Simulation summary

Compound  System  Method  Remark  Transition level above valence band of amorphous In2O3 (+2/+1) [eV]
defect complex of an oxygen vacancy and an added nitrogen atom near the a-HfO₂/a-In₂O₃ heterointerface  at a depth of 2.0 Å in amorphous HfO₂ from interface 1  HISS  one site in one model; a metastable level in HSE06; includes a wider rearrangement of the stack; the same calculation in HSE06 missed its lab check  2.57